Computed values

## BiMgIrO6 (P-31c), at 300 K
r2SCAN meta-GGA results
lattice thermal conductivity κL: 5.1 W m⁻¹ K⁻¹
isotopically pure κph: 5.1 W m⁻¹ K⁻¹
polycrystalline lattice thermal conductivity (100 nm grain size): 3.6 W m⁻¹ K⁻¹
phonon thermal diffusivity: 1.9 mm²/s
volumetric specific heat at constant volume: 2.66 MJ/(m³ K)
heat-capacity-weighted relative anharmonic linewidth (% of phonon frequency): 1.9

## HfCoP (Pnma)
r2SCAN meta-GGA results
relative change in cell parameter a (%) for a relative volume change of 1%: 0.34
relative change in lattice constant b (%) for a volume expansion of 1%: 0.31
percentage lattice strain Δc/c at 1% volume dilatation: 0.35

## Ba6Y2W3O18 (R-3m)
r2SCAN meta-GGA results
strongest IR peak position: 582 cm-1
band strength A of the most intense IR absorption: 4454 km/mol
total infrared intensity: 32555 km/mol
maximum polar-mode LO frequency ωLO: 848 cm-1

## silinaite (NaLiSi2O5·2H2O)
r2SCAN meta-GGA results
mean force-constant self-term for Na: 52 N/m
mean force-constant self-term for Li: 77 N/m
mean force-constant self-term for H: 274 N/m
mean force-constant self-term for Si: 772 N/m
mean force-constant self-term for O: 413 N/m

## Ti5CN4 (R-3m)
r2SCAN meta-GGA results
Ti RMS displacement per axis at 0 K: 0.038 Å
C RMS displacement per axis at 0 K: 0.049 Å
N RMS displacement per axis at 0 K: 0.049 Å

## CrRh3 (Pm-3m), at 300 K
r2SCAN meta-GGA results
median MFP of heat-carrying phonons: 26 nm
median vg (heat carriers): 2.3 km s⁻¹
median τph (heat carriers): 14 ps

## Ca2LaMn2O7 (Cmcm)
r2SCAN+U results
net magnetization: 0.00 Bohr magnetons per atom

## BaSi7P10 (P1), electrons
HSE06 with spin–orbit coupling results
S at carrier concentration 1e+18 cm⁻³ and T = 900 K: -625 uV/K
S at carrier concentration 1e+19 cm⁻³ and T = 900 K: -429 uV/K
S at carrier concentration 1e+20 cm⁻³ and T = 900 K: -244 uV/K
S at carrier concentration 1e+21 cm⁻³ and T = 900 K: -97 uV/K

## Ag2BeGeO4 (I-4)
r2SCAN with spin–orbit coupling results
remark: The undoped crystal's own electrons and holes change the coefficient by 10 μV/K or more up to 10¹⁹ per cm³ at 900 K, and the second set's often at heavier doping and lower temperature too. Those values, of which some even have their sign reversed, hang on the gap, and on giving electrons and holes the same relaxation time. r2SCAN usually makes a gap too narrow. HSE06 gives these bands a gap of 2.16 eV
undoped Seebeck coefficient at 600 K: -688 uV/K
undoped Seebeck coefficient at 900 K: -469 uV/K

## Mg3(BO3)2 (Pnnm), at 300 K
r2SCAN meta-GGA results
median MFP of heat-carrying phonons: 27 nm
median vg (heat carriers): 4.8 km s⁻¹
median τph (heat carriers): 5.0 ps

## Mg2ZnMoO6 (R3)
r2SCAN meta-GGA results
remark: signs depend on the cell's orientation
second harmonic generation (SHG) coefficient d31: 8.55 pm/V
second harmonic generation (SHG) coefficient d22: 3.53 pm/V
second harmonic generation (SHG) coefficient d11: -1.72 pm/V
second harmonic generation (SHG) coefficient d33: -1.02 pm/V

## thenardite (disodium sulfate)
r2SCAN meta-GGA results
convex hull distance ΔE_hull: 0.0 meV/atom
cohesive energy per atom: 4.32 eV/atom
mass density: 2.70 g/cm3
expt.: cohesive energy 2877.2 kJ/mol (enthalpy of atomisation at 298.15 K), density 2.6 g/cm³ (thenardite)

## Zr6CuBi2 (P-62m)
PBEsol with spin–orbit coupling results
ħω_p: 2.7 eV
root-mean-square Fermi velocity: 0.26 ×10⁶ m/s
Fermi-level density of states g(EF) summed over spin: 0.88 per eV per atom
Eliashberg coupling constant λ: 0.37
transport electron-phonon coupling constant: 0.42
phonon energy ħω where cumulative λtr(ω) reaches λtr/2: 15 meV

## BaScS2F (P4/mmm)
r2SCAN meta-GGA results
calculated Eg (direct): 1.98 eV

## Ca2Ge7O16 (P-4b2), at 600 K
r2SCAN meta-GGA results
lattice thermal conductivity κL: 1.7 W m⁻¹ K⁻¹
isotopically pure κph: 1.7 W m⁻¹ K⁻¹
polycrystalline lattice thermal conductivity (100 nm grain size): 1.6 W m⁻¹ K⁻¹
phonon thermal diffusivity: 0.54 mm²/s
volumetric specific heat at constant volume: 3.11 MJ/(m³ K)
heat-capacity-weighted relative anharmonic linewidth (% of phonon frequency): 3.4

## Sr2MnHfSe5 (Cmc21)
r2SCAN+rVV10 results
u_rms(Hf) along a at 298 K: 0.096 Å
rms displacement of Hf along the b axis at 298 K: 0.100 Å
root-mean-square displacement of hafnium along the c axis at 298 K: 0.111 Å
u_rms(Se) along a at 298 K: 0.099 Å
rms displacement of Se along the b axis at 298 K: 0.104 Å
root-mean-square displacement of selenium along the c axis at 298 K: 0.111 Å

## tetragonal scheelite BiVO4 (I41/a), holes
HSE06 with spin–orbit coupling results
S at carrier concentration 1e+18 cm⁻³ and T = 600 K: 758 uV/K
S at carrier concentration 1e+19 cm⁻³ and T = 600 K: 560 uV/K
S at carrier concentration 1e+20 cm⁻³ and T = 600 K: 362 uV/K
S at carrier concentration 1e+21 cm⁻³ and T = 600 K: 169 uV/K

## Sr3As4 (Fdd2), at 600 K
r2SCAN+rVV10 results
third- to second-order force ratio F3/F2 in percent at classical thermal displacements: 30
four-phonon percentage of the total scattering rate of heat-carrying phonons: 8
percent of lattice heat conduction due to interband phonon tunneling: 19

## La2MgNi2 (P4/mbm), Ni 2p3/2 core level
HSE06 hybrid DFT results
binding energy below the Fermi energy: 850.02 eV

## ordered Hg0.25Cd0.75Te (P-43m), at 300 K
r2SCAN+rVV10 results
third- to second-order force ratio F3/F2 in percent at classical thermal displacements: 25
four-phonon percentage of the total scattering rate of heat-carrying phonons: 39
percent of lattice heat conduction due to interband phonon tunneling: 8

## SrTeSe2 (Pmn21)
r2SCAN+rVV10 and r2SCAN results
remark: signs depend on the cell's orientation
piezoelectric matrix element e15 (stress-charge form): -0.56 C/m²
piezoelectric matrix element e24 (stress-charge form): 0.11 C/m²
piezoelectric matrix element e31 (stress-charge form): -1.60 C/m²
piezoelectric matrix element e32 (stress-charge form): -0.27 C/m²
piezoelectric matrix element e33 (stress-charge form): -0.57 C/m²

## SiP2O7 (silicon diphosphate) (P63/m)
r2SCAN meta-GGA results
strongest IR peak position: 1144 cm-1
band strength A of the most intense IR absorption: 3455 km/mol
total infrared intensity: 9856 km/mol
maximum polar-mode LO frequency ωLO: 1292 cm-1

## MnP-type RhSb
r2SCAN meta-GGA results
Rh-projected ⟨ωph⟩: 138 cm-1
Sb-projected ⟨ωph⟩: 145 cm-1

## Rb2CuCl4 (Cmce)
r2SCAN+rVV10 results
mean force-constant self-term for Rb: 30 N/m
mean force-constant self-term for Cu: 111 N/m
mean force-constant self-term for Cl: 58 N/m